| Formula | Theory | Remark | Bond dissociation energy (BDE) at 0 K [eV] |
|---|---|---|---|
| gas-phase dissociation SiMe2(OEt) → SiMe(OEt) + CH3 | CCSD(T)//ωB97X-D3(BJ) | not checked against measurements | 2.15 |